{"formula": "the aqueous reaction H2O2 + Cd(OH)(SeH)(H2O)2 → H2O + Cd(OH)(OSeH)(H2O)2", "case": "undissociated molecules at 1 mol/L in pure water, no explicit solvent", "xc": "PBE0-D3(BJ)/SMD//B3LYP-D4", "remark": "checked against only a few measurements", "free energy of reaction ΔG_r (T = 25 °C) [kJ mol⁻¹]": -117.0}
{"formula": "aqueous reaction with reactants SiHF(SiH3)2 and HOCl and products HCl and SiHF(SiH3)(OSiH3)", "case": "1 M undissociated species in pure water, implicit solvent only", "xc": "PBE0-D3(BJ)/SMD//B3LYP-D4", "remark": "checked against only a few measurements", "free energy of reaction ΔG_r (T = 25 °C) [kJ mol⁻¹]": -417.3}
{"formula": "aqueous reaction with reactants H2O and GeF(OH)(GeH3)2 and products GeH4 and GeF(OH)2(GeH3)", "case": "1 M undissociated species in pure water, implicit solvent only", "xc": "PBE0-D3(BJ)/SMD//B3LYP-D4", "remark": "checked against only a few measurements", "free energy of reaction ΔG_r (T = 25 °C) [kJ mol⁻¹]": -12.7}
{"formula": "aqueous reaction with reactants Br2 and Ge(OH)2(GeH3)2 and products GeH3Br and GeBr(OH)2(GeH3)", "case": "1 M undissociated species in pure water, implicit solvent only", "xc": "r2SCAN-D4/SMD//B3LYP-D4", "remark": "checked against only a few measurements", "free energy of reaction ΔG_r (T = 25 °C) [kJ mol⁻¹]": -254.6}
{"formula": "aqueous reaction with reactants HOCl and SiH(SiH3)2(OSiH3) and products HCl and SiH(SiH3)(OSiH3)2", "case": "1 M undissociated species in pure water, implicit solvent only", "xc": "r2SCAN-D4/SMD//B3LYP-D4", "remark": "checked against only a few measurements", "free energy of reaction ΔG_r (T = 25 °C) [kJ mol⁻¹]": -433.5}
{"formula": "reaction HCl + Ti(OH)3(OTiF2(OH)) → TiF2Cl(OH) + Ti(OH)4 in aqueous solution", "case": "1 M undissociated species in pure water, implicit solvent only", "xc": "LC-ωPBE-D3(BJ)/SMD//B3LYP-D4", "remark": "checked against only a few measurements", "free energy of reaction ΔG_r (T = 25 °C) [kJ mol⁻¹]": 2.6}
{"formula": "the aqueous reaction SiF3(CH2F) + H2O → CH3F + SiF3(OH)", "case": "undissociated molecules at 1 mol/L in pure water, no explicit solvent", "xc": "DLPNO-CCSD(T)/CBS//B3LYP-D4 plus ωB97M-V/SMD solvation", "remark": "checked against only a few measurements", "free energy of reaction ΔG_r (T = 25 °C) [kJ mol⁻¹]": -125.6}
{"formula": "aqueous reaction with reactants H2O and GeF3(NH2) and products NH3 and GeF3(OH)", "case": "1 M undissociated species in pure water, implicit solvent only", "xc": "DLPNO-CCSD(T)/CBS//B3LYP-D4 plus ωB97M-V/SMD solvation", "remark": "checked against only a few measurements", "free energy of reaction ΔG_r (T = 25 °C) [kJ mol⁻¹]": -2.2}
{"formula": "aqueous reaction with reactants NH2OH and SiF2(OH)(CH2SiH3) and products SiH3(CH3) and SiF2(OH)(ONH2)", "case": "1 M undissociated species in pure water, implicit solvent only", "xc": "r2SCAN-D4/SMD//B3LYP-D4", "remark": "checked against only a few measurements", "free energy of reaction ΔG_r (T = 25 °C) [kJ mol⁻¹]": -75.4}
{"formula": "the aqueous reaction HOOCCOOH + Ge(OH)3(OSiH3) → Ge(OH)3(OC(O)(C(O)(OH))) + SiH3(OH)", "case": "undissociated molecules at 1 mol/L in pure water, no explicit solvent", "xc": "ωB97M-V/C-PCM//B3LYP-D4", "remark": "checked against only a few measurements", "free energy of reaction ΔG_r (T = 25 °C) [kJ mol⁻¹]": 9.9}
{"formula": "solution-phase reaction CH3C(O)OOH + SiF3(Si(GeH3)3) → CH3COOH + SiF3(OSi(GeH3)3) (solvent: water)", "case": "1 M undissociated species in pure water, implicit solvent only", "xc": "LC-ωPBE-D3(BJ)/SMD//B3LYP-D4", "remark": "checked against only a few measurements", "free energy of reaction ΔG_r (T = 25 °C) [kJ mol⁻¹]": -494.0}
{"formula": "reaction in water with reactants CH3COOH and Si(OH)3(OSiF3) and products SiF3(OC(O)(CH3)) and Si(OH)4", "case": "1 M undissociated species in pure water, implicit solvent only", "xc": "DLPNO-CCSD(T)/CBS//B3LYP-D4 plus ωB97M-V/SMD solvation", "remark": "checked against only a few measurements", "free energy of reaction ΔG_r (T = 25 °C) [kJ mol⁻¹]": 39.7}
{"formula": "aqueous reaction with reactants HF and Si(OH)3(CH2F) and products CH3F and SiF(OH)3", "case": "1 M undissociated species in pure water, implicit solvent only", "xc": "LC-ωPBE-D3(BJ)/SMD//B3LYP-D4", "remark": "checked against only a few measurements; the continuum hydrates HF too weakly", "free energy of reaction ΔG_r (T = 25 °C) [kJ mol⁻¹]": -151.7}
{"formula": "reaction HF + Si(OH)3(SiH(SiH3)2) → SiF(OH)3 + SiH2(SiH3)2 in aqueous solution", "case": "1 M undissociated species in pure water, implicit solvent only", "xc": "PBE0-D3(BJ)/SMD//B3LYP-D4", "remark": "checked against only a few measurements; the continuum hydrates HF too weakly", "free energy of reaction ΔG_r (T = 25 °C) [kJ mol⁻¹]": -133.4}
{"formula": "the aqueous reaction HCl + Si(OH)3(OSc(OH)2(H2O)) → Si(OH)4 + ScCl(OH)2(H2O)", "case": "undissociated molecules at 1 mol/L in pure water, no explicit solvent", "xc": "ωB97M-V/SMD//B3LYP-D4", "remark": "checked against only a few measurements", "free energy of reaction ΔG_r (T = 25 °C) [kJ mol⁻¹]": -52.0, "electronic energy difference ΔE_el (products minus reactants) [kJ mol⁻¹]": -41.4}
{"formula": "the aqueous reaction H2O + [Si(O)(OSiH3)3]⁻ → SiH3(OH) + [Si(O)(OH)(OSiH3)2]⁻", "case": "undissociated molecules at 1 mol/L in pure water, no explicit solvent", "xc": "ωB97M-V/C-PCM//B3LYP-D4", "remark": "checked against only a few measurements", "free energy of reaction ΔG_r (T = 25 °C) [kJ mol⁻¹]": 9.8}